First-principles data

pyrite-type rhodium diselenide; r2SCAN-L; net moment 0.00 μB/atom